With HSE06, we obtain for Ba2RhNi (11-20) (R3m) (t_film = 8.5 Å) a mean density of states in a window of roughly ±0.2 eV centred on E_F of 0.370 states/eV per atom, an electron spin polarization in an energy window around E_F of -0.85 % and a largest single-site spin moment (m_max) of 0.990 μB.

With PBEsol, we obtain for Sn2GeTe2Se2 (C2/m) an average bond length from Te to its 4 closest atoms of 2.972 angstrom and an average bond length from Se to its 4 closest atoms of 2.847 angstrom.

Calculations on S_{O} (next to 2 Nb and 1 V) in VNbO4 (P2/c) (1/16 substitution) with HSE06 yield an a-axis lattice constant of 4.774 angstrom, a b-axis length of 5.642 angstrom, a c of 5.054 angstrom, a mean distance between the dopant and its 3 nearest neighbours of 2.395 angstrom and a relative change in volume per atom of 4.586 %.

With PBEsol+DMFT, we obtain for Zr3NiCu2Al3 (P31m) a maximum dynamically screened moment of a d shell in the paramagnetic state of 0.000 μB and a max. instantaneous d moment of 1.000 μB.

Calculations on Ba3Ni2RuIr3As6 (F222) with PBEsol yield a mean density of states in a window of roughly ±0.4 eV centred on E_F of 0.676 states/eV per atom and a BaRuIrAs2–BaNiIrAs2 mixing energy (I-4m2 endmembers as reference) of -1.900 meV atom⁻¹.

Calculations on MgHg3Te4 (Pmn2_1) with LAK yield a calculated maximum gap around the Fermi energy of 0.436 eV and a calculated energy gap between occupied and unoccupied states of 0.436 eV.

With r²SCAN, we obtain for the (001) surface of InSnSe3 (P-1) (21.6 Å film) (remark: doubtful: it includes the strain energy of another functional's geometry) a surface formation energy of 0.32 J m⁻².

With r²SCAN, we obtain for the (11-20) surface of SrNiF6 (R-3m) (10.7 Å film) a CBM depth below vacuum of 7.58 eV.